{"formula": "ordered Sn0.25Ge0.75S0.25Te0.5Se0.25", "sg": "P1, no. 1", "xc": "HSEsol", "remark": "doubtful: it includes the strain energy of another functional's geometry", "alloy formation enthalpy from the Pm parent compounds SnGe3STe3 and SnGe3SSe3 [meV atom⁻¹]": -2.175}